LDA run on Ni3Si (Pm-3m), neutral Ni vacancy, 32-atom cell (remark: doubtful) finished: density of electronic states g(E) within roughly 0.4 eV on either side of the Fermi level = 0.562 states/eV per atom
rSCAN run on ordered Hf0.75Zr0.25O2 (Amm2, No. 38), neutral Hf self-interstitial (Hf_i), 24-atom simulation cell, with respect to the elemental phases (remark: doubtful: it includes the strain energy of another functional's geometry) finished: ΔEf = 4.46 eV
r²SCAN run on Ge2Si3C3Sn2 (R3m, No. 160), substitutional Sb impurity at the Sn site (Sb_Sn) (3-fold site), 1 in every 8 substituted finished: density of electronic states g(E) within roughly 0.4 eV on either side of the Fermi level = 0.119 states/eV per atom
GGA-PBEsol run on Pt2Ni3(0 0 1) (C2/m, No. 12), slab thickness = 8.3 Å finished: work function Φ = 4.93 eV
GGA-PBEsol run on Sn3SiGe5C9 (P31m, No. 157) finished: calculated bandgap energy = 1.12 eV
WC run on V2ClF2Br3, 2D sheet (remark: doubtful) finished: electron affinity χ = 5.72 eV
RPBE run on ordered W0.6Mo0.4(0 1 0) (Fmmm, No. 69), slab thickness = 8.9 Å (remark: doubtful: it includes the strain energy of another functional's geometry) finished: E_surf = 3.07 J/m2
PBEsol+D3(BJ) run on 2H-silicon carbide(10-10) (P63mc, No. 186), 13.4 Å slab, dangling bonds saturated with H finished: ionization potential = 4.90 eV
GGA-PBE run on beta-copper(I) chloride(11-20), slab thickness = 7.7 Å finished: ionization potential = 5.07 eV
GGA-PBEsol run on LiH2OBr (Cmcm, No. 63) finished: average high-frequency dielectric constant = 3.060, polarization-averaged long-wavelength refractive index = 1.749
PET-MAD-S 1.6 (machine-learned potential) run on ordered WGe0.25Si1.75 (Amm2, No. 38), neutral H interstitial defect (H_i), 36-atom simulation cell, with respect to the elemental phases finished: ΔEf = 1.40 eV
GGA-PBE run on CsCaCl3 (cesium calcium chloride) (Cmmm, No. 65), neutral vacant Cs site (Va_Cs), (110) biaxial strain ε = -1.5% (indexed on the ordered crystal's axes), 30 atoms per cell finished: average outward relaxation of the first-neighbor shell around the defect = 0.111 Å, maximum atomic displacement in the host lattice = 0.184 Å
GGA-PBE run on K2Au2GeSe4 (Fddd), (010) surface, 7.0 Å film finished: nearest-neighbor distance averaged over all atoms = 2.612 Å, film thickness (nucleus to nucleus) = 6.167 Å, minimum distance between any two atoms = 2.400 Å
GGA-PBEsol run on InBP2(11-20) (R3m, No. 160), slab thickness = 3.6 Å finished: calculated bandgap energy = 1.17 eV
r²SCAN+D3(BJ) run on Hf3S5Se (R3), sheet, 2 layers finished: ionization potential = 6.53 eV
SCAN run on Si4H, 2D sheet, H → F in the outermost H layer finished: ionization potential = 6.85 eV
r²SCAN run on InSb (indium antimonide), (1 1 0) face, slab thickness = 6.9 Å finished: E_surf = 0.47 J/m2
GGA-PBE run on Ti2NbCN2 (Immm, No. 71), substitutional Mo impurity at the Ti site (Mo_Ti), 25% Mo substitution finished: density of electronic states g(E) within roughly 0.4 eV on either side of the Fermi level = 0.402 states/eV per atom
LDA run on BaNi2P2(1 0 0) (I4/mmm, No. 139), slab thickness = 5.9 Å finished: density of electronic states g(E) within roughly 0.2 eV on either side of the Fermi level = 0.639 states/eV per atom
GGA-PBEsol run on Ba2SrPt3Sb3 (R32, No. 155) finished: longitudinal wave speed cL in a polycrystal = 3.341 km/s, transverse acoustic velocity vT in polycrystalline form = 1.632 km/s, Debye temperature from elastic constants = 179.8 K
LDA run on MnB2 (manganese diboride) (P6/mmm, No. 191) (remark: not the ground state) finished: magnetic moment per atom = 0.58 μ_B/atom [observed: saturation moment per atom = 0.19 μB (per Mn atom, corrected for Mn3B4 impurity)]
LDA run on 2H-VS2 (P63/mmc), sheet, 4 layers finished: magnetic moment per atom = 0.12 μ_B/atom
r²SCAN run on TaNbC2 (P-6m2) finished: average volume per atom = 13.1 Å³/atom
PBEsol0 run on Y3NbO7 (Cmcm, No. 63) finished: calculated bandgap energy = 5.02 eV
GGA-PBE run on Co4Al3Fe (Im-3m, No. 229) finished: average volume per atom = 11.6 Å³/atom
rVV10 run on InGa2As3(1 0 0) (I-4m2, No. 119), slab thickness = 10.4 Å finished: E_surf = 0.68 J/m2
GGA-PBEsol run on Ag2Al2SeS3 (C2) finished: density = 4.293 g/cm³, nearest-neighbor distance averaged over all atoms = 2.342 Å, lattice parameter a = 11.99 Å, unit cell dimension b = 5.661 Å, c lattice constant = 5.739 Å, conventional unit-cell parameter β = 117.9 degrees
PBE+D3(BJ) run on ordered MoS0.5SeTe0.5 (P3m1, No. 156), substitutional As impurity at the Se site (As_Se) (site 1 of 2), 12.5% As substitution finished: calculated electronic gap between occupied and empty levels = 0.000 eV
r²SCAN run on In5AlAs5P (Pmm2) finished: direction-averaged hole mass mh (harmonic mean) = 0.312 m_e, mixing enthalpy with respect to Pmm2 In5AlP6 and Pmm2 In5AlAs6 = 3.054 meV atom⁻¹
r²SCAN run on Ru2PtNi(0 1 0) (Cm, No. 8), slab thickness = 4.0 Å finished: work function Φ = 4.75 eV
PET-OMat-S (machine-learned potential) run on Pd (palladium), Al on a lattice site (Al_Pd), 1 in every 27 substituted finished: substitution energy E_sub = -2.75 eV
GGA-PBEsol run on HfWN2O2 (Pc, No. 7) finished: lattice parameter a = 5.004 Å, unit cell dimension b = 5.038 Å, c lattice constant = 5.198 Å, density = 10.85 g/cm³, nearest-neighbor distance averaged over all atoms = 1.977 Å, conventional unit-cell parameter β = 99.28 degrees